Computed values

We ran LAK on r²SCAN geometries on an O atom (bonded to 2 In and 1 Zn; 2.90 Å from the defect) at interstitial H (charge +1; as a hydroxyl; nearest metals In at 2.7 Å, In at 2.8 Å, Zn at 2.9 Å, In at 3.2 Å and In at 3.6 Å) in a-InGaZnO4 (low density, 4.75 g/cc) (remark: such values missed their lab check; a learned potential made the glass; includes a lasting rearrangement of the glass) and found that its ¹⁷O C_Q is 5.11 MHz. When an O atom (bonded to 2 In and 2 Zn; 3.21 Å from the defect) at an O vacancy holding two H (charge 0; as two H on metals; the missing O was bonded to 2 In and 2 Zn; nearest metals Zn at 1.8 Å, In at 2.2 Å, In at 2.4 Å, Zn at 3.0 Å and Ga at 3.4 Å) in amorphous 1:1:2 indium-gallium-zinc oxide is calculated with r2SCAN (remark: such values missed their lab check; a learned potential made the glass), the ¹⁷O C_Q is -2.32 MHz and the EFG tensor asymmetry is 0.45.